crystal, case, functional, remark, result
the reaction CH3O* → CH3* + O* on Pt(111), -, harmonic transition-state theory on r2SCAN+rVV10//rev-vdW-DF2, the same calculation in rev-vdW-DF2 missed its lab check on barriers, "log10 of the forward rate constant in s⁻¹ (200 °C) -2.2; log10 of the forward rate constant in s⁻¹ (300 °C) 0.5; log10 of the forward rate constant in s⁻¹ (400 °C) 2.4; log10 of the backward rate constant in s⁻¹ (300 °C, per site at unit coverages) -3.5"
surface reaction TaBr5* + SiCl3* ⟶ TaBr4* + SiBrCl3* on the Si-terminated TaSi2(10-12) slab, -, harmonic transition-state theory on optB88-vdW//rev-vdW-DF2, "the same calculation in rev-vdW-DF2 missed its lab check on barriers; the surface itself rearranges; the barrier may be far too high, as the path may not begin at the reactant's lowest pose; only an estimate, as no saddle converged", "log10 of the forward rate constant in s⁻¹ (200 °C, per site at unit coverages) 2.9; log10 of the forward rate constant in s⁻¹ (300 °C, per site at unit coverages) 4.7; log10 of the forward rate constant in s⁻¹ (400 °C, per site at unit coverages) 6.0; log10 of the backward rate constant in s⁻¹ (300 °C, per site at unit coverages) 7.0"
the reaction acac* + H2O* → Hacac* + OH* on Ru(10-15), "Hacac: acetylacetone (enol), acac: acetylacetonate", harmonic transition-state theory on optB88-vdW//rev-vdW-DF2, the same calculation in rev-vdW-DF2 missed its lab check on barriers, "log10 of the forward rate constant in s⁻¹ (200 °C, per site at unit coverages) 7.4; log10 of the forward rate constant in s⁻¹ (300 °C, per site at unit coverages) 8.1; log10 of the forward rate constant in s⁻¹ (400 °C, per site at unit coverages) 8.5; log10 of the backward rate constant in s⁻¹ (300 °C, per site at unit coverages) 7.5"
"SiH3Cl(ads) → SiH2Cl(ads) + H(ads) on Si-terminated RhSi(011) (MnP type, axes b < a < c)", -, harmonic transition-state theory on rev-vdW-DF2, this method missed its lab check on barriers, "log10 of the forward rate constant in s⁻¹ (200 °C) 10.7; log10 of the forward rate constant in s⁻¹ (300 °C) 11.1; log10 of the forward rate constant in s⁻¹ (400 °C) 11.3; log10 of the backward rate constant in s⁻¹ (300 °C, per site at unit coverages) 2.4; log10 of the reaction probability per collision from the gas (300 °C) -0.2"
surface dissociation step CHCHCC* + * → CCHCC* + H* on Al/Co-terminated CoAl(110), -, harmonic transition-state theory on optB88-vdW//rev-vdW-DF2, the same calculation in rev-vdW-DF2 missed its lab check on barriers, "log10 of the forward rate constant in s⁻¹ (200 °C) 8.2; log10 of the forward rate constant in s⁻¹ (300 °C) 9.1; log10 of the forward rate constant in s⁻¹ (400 °C) 9.8; log10 of the backward rate constant in s⁻¹ (300 °C, per site at unit coverages) 6.8"
the reaction CH2C* → CHC* + H* on Rh(211), -, harmonic transition-state theory on optB88-vdW//rev-vdW-DF2, the same calculation in rev-vdW-DF2 missed its lab check on barriers, "log10 of the forward rate constant in s⁻¹ (200 °C) 10.2; log10 of the forward rate constant in s⁻¹ (300 °C) 10.6; log10 of the forward rate constant in s⁻¹ (400 °C) 11.0; log10 of the backward rate constant in s⁻¹ (300 °C, per site at unit coverages) 5.9"
CH3NC(CH3)NCH2O + O → CH3NC(CH3)NCHO + OH reaction with all species adsorbed on Cu(111), -, harmonic transition-state theory on rev-vdW-DF2, this method missed its lab check on barriers, "log10 of the forward rate constant in s⁻¹ (200 °C, per site at unit coverages) 5.6; log10 of the forward rate constant in s⁻¹ (300 °C, per site at unit coverages) 6.9; log10 of the forward rate constant in s⁻¹ (400 °C, per site at unit coverages) 7.8; log10 of the backward rate constant in s⁻¹ (300 °C, per site at unit coverages) -1.9"
reaction of adsorbed H2 with adsorbed I to give adsorbed HI and adsorbed H on the Al-terminated (110) surface of Al3Ti, -, harmonic transition-state theory on r2SCAN+rVV10//rev-vdW-DF2, the same calculation in rev-vdW-DF2 missed its lab check on barriers, "log10 of the forward rate constant in s⁻¹ (200 °C, per site at unit coverages) -5.3; log10 of the forward rate constant in s⁻¹ (300 °C, per site at unit coverages) -2.7; log10 of the forward rate constant in s⁻¹ (400 °C, per site at unit coverages) -0.8; log10 of the backward rate constant in s⁻¹ (300 °C, per site at unit coverages) 10.7"
SiH2OC(CH3)(CHC(CH3)(O))* → SiH2* + acac* on Ir(111), acac: acetylacetonate, harmonic transition-state theory on rev-vdW-DF2, "this method missed its lab check on barriers; a pose with a barely broken bond is lower; only an estimate, as no saddle converged; further bonds break past the saddle", log10 of the forward rate constant in s⁻¹ (200 °C) 11.7; log10 of the forward rate constant in s⁻¹ (300 °C) 12.1; log10 of the forward rate constant in s⁻¹ (400 °C) 12.3
reaction TiN* → Ti* + N* on N/Ti-terminated TiN(100), -, harmonic transition-state theory on rev-vdW-DF2, this method missed its lab check on barriers, "log10 of the forward rate constant in s⁻¹ (200 °C) -20.2; log10 of the forward rate constant in s⁻¹ (300 °C) -14.5; log10 of the forward rate constant in s⁻¹ (400 °C) -10.5; log10 of the backward rate constant in s⁻¹ (300 °C, per site at unit coverages) 11.4"
*CHOH → *COH + *H over Co(0001), -, harmonic transition-state theory on RPBE//rev-vdW-DF2, no saddle was found on the path, "log10 of the forward rate constant in s⁻¹ (200 °C) 12.0; log10 of the forward rate constant in s⁻¹ (300 °C) 12.4; log10 of the forward rate constant in s⁻¹ (400 °C) 12.6; log10 of the backward rate constant in s⁻¹ (300 °C, per site at unit coverages) 5.6"
elementary step *C6H6 → *cyclo[CCHCHCHCHCH] + *H on the Mo(321) facet, -, harmonic transition-state theory on RPBE//rev-vdW-DF2, -, "log10 of the forward rate constant in s⁻¹ (200 °C) 3.2; log10 of the forward rate constant in s⁻¹ (300 °C) 5.0; log10 of the forward rate constant in s⁻¹ (400 °C) 6.2; log10 of the backward rate constant in s⁻¹ (300 °C, per site at unit coverages) 3.6; log10 of the reaction probability per collision from the gas (300 °C) -3.2"
the reaction CHC* → C2* + H* on Si-terminated ZrSi2(021) (axes c < a < b), -, harmonic transition-state theory on rev-vdW-DF2, this method missed its lab check on barriers, "log10 of the forward rate constant in s⁻¹ (200 °C) 1.3; log10 of the forward rate constant in s⁻¹ (300 °C) 3.4; log10 of the forward rate constant in s⁻¹ (400 °C) 4.9; log10 of the backward rate constant in s⁻¹ (300 °C, per site at unit coverages) 2.0"
surface reaction Al(CH3CH(CH2)CH3)Cl(ads) → AlCl(ads) + CH3CH(CH2)CH3(ads) on NiAl(110) with Al/Ni termination, -, harmonic transition-state theory on optB88-vdW//rev-vdW-DF2, the same calculation in rev-vdW-DF2 missed its lab check on barriers, "log10 of the forward rate constant in s⁻¹ (200 °C) 4.5; log10 of the forward rate constant in s⁻¹ (300 °C) 5.8; log10 of the forward rate constant in s⁻¹ (400 °C) 6.8; log10 of the backward rate constant in s⁻¹ (300 °C, per site at unit coverages) 11.4"
reaction ring-C6* → chain-C6* on Al-terminated γ-TiAl(110), "chain-C6: a chain of bare carbon atoms, ring-C6: a ring of bare carbon atoms", harmonic transition-state theory on r2SCAN+rVV10//rev-vdW-DF2, the same calculation in rev-vdW-DF2 missed its lab check on barriers; the surface itself rearranges; the slab's lower magnetic state isn't used, log10 of the forward rate constant in s⁻¹ (200 °C) 7.8; log10 of the forward rate constant in s⁻¹ (300 °C) 8.8; log10 of the forward rate constant in s⁻¹ (400 °C) 9.6; log10 of the backward rate constant in s⁻¹ (300 °C) -10.3
the reaction AlCl* → Al* + Cl* on Al-terminated RuAl(100), -, harmonic transition-state theory on r2SCAN+rVV10//rev-vdW-DF2, the same calculation in rev-vdW-DF2 missed its lab check on barriers, "log10 of the forward rate constant in s⁻¹ (200 °C) 9.1; log10 of the forward rate constant in s⁻¹ (300 °C) 9.7; log10 of the forward rate constant in s⁻¹ (400 °C) 10.1; log10 of the backward rate constant in s⁻¹ (300 °C, per site at unit coverages) 9.0; log10 of the reaction probability per collision from the gas (300 °C) 0.0"